Within PBEsol on HSE06 geometries, the complex formed by As incorporated on the Si sublattice and a C vacancy (As_Si–V_C) in 4H-SiC (4H polytype, charge +2, spin 1/2, on the hexagonal site of C and the hexagonal site of Si, about C3v symmetry, nucleus: C with 4 Si at 1.84 to 1.91 Å, 4.74 Å from the atom with the most spin, mean of 3 alike) is found to have a ¹³C isotropic hyperfine parameter a_iso of 6.69 MHz, an anisotropic ¹³C HFC A_aniso (A∥ = A_iso + 2A_aniso) of 3.06 MHz and a local spin population from Voronoi analysis of 0.031 electrons.